According to HISS, V_O near the a-HfO2/a-In2O3 interface (3.2 Å into the amorphous HfO2 from interface 1, at a site bonded to 3 Hf) (remark: one site in one model; shallow levels aren't counted; the defect moves or rebonds away from this site; a nearby site is lower; a lower state of another sort isn't counted; a lower structure may be missing) has a lowest-formation-energy charge state across the whole amorphous In2O3 band gap of 2 e.